Calculated properties

Task: estimate the result of a mean-field microkinetic model on RPBE//rev-vdW-DF2 (worse than guessing on published processes) for thermal ALD of Cu on Cu(111) from Cu(dmap)2, then O3 (doses: 10 Pa for 2 s then 100 Pa for 10 s, with 5 s purges, dmap: 1-dimethylamino-2-propoxide) (remark: this model missed its lab check; deposition by the precursor itself is probably false at low temperatures; the growth of metal is probably false, as such processes give oxides; the precursor already loosens a ligand as it lands; the model has no sink for the precursor's carbon, so any that stays limits growth; saturation is unsure, as dense layers rebuild the surface; no growth of Cu, with solid Cu2O favoured; that may be false, as this functional puts deposition too far uphill).
Answer: net Cu deposition per ALD cycle at 300 °C 0.00 atoms/nm²